{"formula": "TiMo3N", "sg": "P4/nmm", "xc": "r2SCAN", "G-modulus [GPa]": 125, "Young's modulus of elasticity [GPa]": 325}
{"formula": "LuBiS₃", "sg": "Pnma, No. 62", "xc": "r2SCAN", "G-modulus [GPa]": 30, "Young's modulus of elasticity [GPa]": 77}
{"formula": "SrCa2Al2Ge2", "sg": "Immm", "xc": "r2SCAN", "G-modulus [GPa]": 38, "Young's modulus of elasticity [GPa]": 91}
{"formula": "LiCrV2S4", "sg": "P3m1", "xc": "r2SCAN", "G-modulus [GPa]": 41, "Young's modulus of elasticity [GPa]": 104}